Q: What does DFT (r2SCAN) give for a Zn atom (bonded to 4 O; 2.46 Å from the defect) at interstitial H (charge +1; as a hydroxyl; nearest metals Zn at 2.3 Å, Zn at 2.5 Å, Ga at 2.6 Å, Zn at 2.8 Å and Zn at 2.9 Å) in a-GaZnO (Ga:Zn = 1:2) (remark: not checked against measurements; a learned potential made the glass; without the cell's charged background, about 0.2 eV higher per unit of positive charge; with the core hole its sign may differ)?
A: The initial-state Zn 1s binding-energy shift (relative to its element's mean in the defect-free film) is 0.21 eV and the initial-state Zn 1s binding-energy shift (relative to the same atom without the defect) is 0.23 eV.

Q: What does r²SCAN+rVV10 give for a C atom (in C2H6NSb; bonded to 3 H and N; one of 2 alike) of the adsorbed product of the step O-Sb(NMe2)2* + H → O-Sb(NMe2)* + HNMe2 (earlier: Sb(NMe2)3 binds at O-H and loses NMe2 as HNMe2) on α-cristobalite SiO2 (101) with silanol number αOH = 4.9 nm⁻² (single silanols) (coverage 0.61 per nm²) (remark: the product may have lower forms)?
A: The shortest bond length C-H is 1.09 Å, the longest bond length C-H is 1.10 Å, the bond length C-N is 1.45 Å and the height above the adsorbate-free surface's top heavy atom is 1.2 Å.